{"compound": "C1 Na1 O3", "space_group": "No. 167", "method": "HSE06", "remark": "doubtful: the average over energy may be far from the value at the Fermi level itself, and can even change the other way", "mean density of states in a window of roughly ±0.2 eV centred on E_F [states/eV per atom]": 0.697}
{"compound": "YSi2", "space_group": "P6/mmm", "method": "MN15-L", "mean density of states in a window of roughly ±0.2 eV centred on E_F [states/eV per atom]": 0.575, "Fermi velocity averaged over the Fermi surface [10⁵ m/s]": 7.068}
{"compound": "ZrTa2C", "space_group": "Cmmm", "system": "-1% biaxial strain in the (001) plane", "method": "HSE06", "mean density of states in a window of roughly ±0.2 eV centred on E_F [states/eV per atom]": 0.448, "Fermi velocity averaged over the Fermi surface [10⁵ m/s]": 4.598, "strain-induced change in total energy [meV per atom]": 4.807, "average in-plane stress (tensile positive) [GPa]": -4.865}
{"compound": "O1 Si1 Zr3", "space_group": "No. 63", "method": "HSE06", "mean density of states in a window of roughly ±0.2 eV centred on E_F [states/eV per atom]": 0.260}